According to r2SCAN+rVV10, Cs₈AuTl₆In₅ [R-3] has a bulk modulus of 13 GPa.